First-principles data

crystal & symmetry & case & functional & remark & result \\
\hline
cubic double perovskite MoCaBa2O6 & - & - & DFT-PBE & - & bulk modulus B0 111 GPa \\
orthorhombic gallium niobate & Cmmm, no. 65 & - & DFT-HSE06 & - & calculated minimum direct band gap 3.048 eV \\
monoclinic MnSb2S4 & - & -1.5% biaxial strain parallel to (001) & r2SCAN+rVV10 & - & total magnetic moment per atom 0.71 Bohr magnetons per atom \\
monoclinic NbTa2TiC4 & P2/m, no. 10 & +0.75% biaxial strain parallel to (001) & DFT-PBE & - & density of states within about 0.2 eV of the Fermi energy 0.348 states/eV per atom \\
rhombohedral ScFeBi2O6 & R3, no. 146 & keeping the Bi2FeAlO6 lattice & DFT-r2SCAN & - & total magnetic moment per atom 0.50 Bohr magnetons per atom \\
monoclinic NiCoSi4 & C2/m, no. 12 & (010)-plane biaxial strain: -4.5%, cell clamped out of plane & DFT-PBE & - & mean NN distance 2.232 Å; shortest Si nearest-neighbour distance 2.214 Å; longest Si bond length in the first coordination shell 2.643 Å \\
Ni3HgC & Pm-3m & - & DFT (LDA) & - & atomic volume 10.9 Å³ per atom \\
NiAs-type nickel antimonide & - & +2% strain applied along the [0001] axis & DFT-PBEsol & - & lowest ω_opt(Γ) (< 0 if imaginary) 136.1 cm-1 \\
cubic PbTiBa2O6 & Fm-3m, no. 225 & - & SevenNet-l3i5 (machine-learned potential) & - & polycrystalline longitudinal elastic wave velocity vl 5.830 km/s; transverse elastic wave velocity in the polycrystal 3.300 km/s; Debye temperature derived from elastic moduli 445.6 K \\
TaVC2 & P4/mmm & - & DFT-PBEsol & - & enthalpy of formation -0.55 eV atom⁻¹ \\
monoclinic In3Y2BAs6 & Cm, no. 8 & - & PET-OMat-S (machine-learned potential) & without LO-TO splitting & highest phonon wavenumber at q = 0 (without LO–TO splitting) 567 cm-1 \\
Li4Fe4As3Bi & P4mm & -2.4% uniaxial strain along [001] & MACE-MPA-0 (machine-learned potential) & - & energy relative to the unstrained structure 2.321 meV per atom; longitudinal stress in uniaxial tension (+) or compression (−) -1.999 GPa \\
tetragonal Hg2Cd3Te5 & I-4m2, no. 119 & - & DFT-PBEsol & - & atomic volume 34.4 Å³ per atom \\
trigonal Pt3TeSe5 & P3m1, no. 156 & - & PBE+D3(BJ) & - & enthalpy of formation -0.37 eV atom⁻¹ \\
orthorhombic ZrFe2SrO6 & Imm2, no. 44 & - & DFT-PBE & - & total magnetic moment per atom 0.63 Bohr magnetons per atom \\
rutile-type silica & - & +1.2% strain applied along the [110] axis & non-SCC DFTB (tight binding) & - & energy relative to the unstrained structure 2.056 meV per atom; longitudinal stress in uniaxial tension (+) or compression (−) 7.228 GPa \\